Computed values

Q: What does DFT (r2SCAN) give for ZnTi4N3 in P63/mmc?
A: The heat of formation is -1.55 eV atom⁻¹.

Q: What does HSE06+D3 give for Bi₃AsS₆ in P2₁/m, No. 11?
A: The heat of formation is -0.28 eV atom⁻¹.

Q: What does DFT (r2SCAN) give for Zr₂PtN₂ in P3̄m1, No. 164?
A: The heat of formation is -1.39 eV atom⁻¹.

Q: What does DFT (r2SCAN) give for CdMg₁₁Sb₆N₁₈ in P1, No. 1?
A: The heat of formation is -0.46 eV atom⁻¹.

Q: What does r2SCAN+rVV10 give for MgCs₃I₅ in I4/mcm, No. 140?
A: The heat of formation is -1.62 eV atom⁻¹.

Task: estimate the r2SCAN+rVV10 result for AgBeGaTe3 in P212121.
Answer: heat of formation -0.29 eV atom⁻¹

Q: What does r2SCAN0 give for GaLaLi₂O₄ in I4̄2m, No. 121?
A: The heat of formation is -2.68 eV atom⁻¹.

Q: What does HSE06+D3 give for ZnYCsTe₃ in Cmcm, No. 63?
A: The heat of formation is -1.30 eV atom⁻¹.

Task: estimate the DFT (r2SCAN) result for SnGaRuLi in F4̄3m, No. 216.
Answer: heat of formation -0.23 eV atom⁻¹

Q: What does r2SCAN+U+rVV10 give for WCu₂O₄ in P1̄, No. 2?
A: The heat of formation is -1.43 eV atom⁻¹.

Q: What does DFT (r2SCAN) give for Al₇Cu₂₄Sb in Amm2, No. 38?
A: The heat of formation is -0.12 eV atom⁻¹.

Task: estimate the r2SCAN+rVV10 result for Cs3LaF6 in Ia-3.
Answer: heat of formation -3.52 eV atom⁻¹

Task: estimate the DFT (PBEsol) result for CoNi2Rh2IrPt4 in P4mm.
Answer: heat of formation -0.07 eV atom⁻¹

Q: What does DFT (r2SCAN) give for TbPdTl in P-62m?
A: The heat of formation is -0.74 eV atom⁻¹.

Task: estimate the DFT (r2SCAN) result for Ti2TaSn2C2 in R-3m.
Answer: heat of formation -0.62 eV atom⁻¹

Task: estimate the r2SCAN+rVV10 result for AuNa₃Ge₅ in P6̄2m, No. 189.
Answer: heat of formation -0.07 eV atom⁻¹